First-principles data

Q: What does r²SCAN+rVV10 give for a self-supporting (011)-cut sheet of orthorhombic HfO2 (polar space group Pmn2_1, No. 31) made up of 5 layers of cations (indexed on a 3.4 × 5.1 × 3.8 Å cell, at -3% biaxial strain, bare, faces named by its polarization as cut) (remark: not checked against measurements; the film left that phase as it relaxed, and what it became depends on the search)?
A: The effective coordination number in cation layer 1, counted from the positively polarized surface is 6.0, the effective coordination number in cation layer 2, counted from the positively polarized surface is 6.7, the effective coordination number in cation layer 3, counted from the positively polarized surface is 6.7, the effective coordination number in cation layer 4, counted from the positively polarized surface is 6.7 and the effective coordination number in cation layer 5, counted from the positively polarized surface is 6.0.

Task: estimate the r²SCAN+rVV10 result for an unsupported (100) thin film of I41/amd anatase TiO2 with a thickness of 8 metal-atom layers (2×1 cell, with 4 NH3 taken up on each face per 72 Å² cell) (remark: not checked against measurements).
Answer: effective CN in cation plane 1, numbered from the surface inward and averaged over both faces 5.2, effective CN in cation plane 2, numbered from the surface inward and averaged over both faces 5.8, effective CN in cation plane 3, numbered from the surface inward and averaged over both faces 5.9 and effective CN in cation plane 4, numbered from the surface inward and averaged over both faces 6.0